## pristine monoclinic ZrO$_{2}$($\bar{1}$11), surface Zr atom (bonded to 6 O, and to Cl of the adsorbate; 1.0 Å below the adsorbate-free surface's top heavy atom; one of 2 alike) beside intact adsorbed MoO2Cl2, 0.75 nm⁻² coverage
r2SCAN+rVV10 results
remark: at best metastable, as a reacted form is lower
shortest bond length Zr-O: 2.04 Å
longest bond length Zr-O: 2.42 Å
bond length Zr-Cl (to the adsorbate): 2.60 Å